[ωB97M-V//ωB97X-D3(BJ)] gas-phase dissociative ionization e⁻ + Se(OH)(OEt) → Se(OEt) + OH⁺ + 2 e⁻ (remark: not checked against measurements): 0 K thermochemical limit for the reaction = 15.82 eV
[PBE0-D3(BJ)//ωB97X-D3(BJ)] the gas-phase dissociative electron attachment e⁻ + NbF4(NCO) → NbF3(NCO)⁻ + F (remark: not checked against measurements; a ground state's spin is unsure): 0 K thermochemical limit for the reaction = 3.49 eV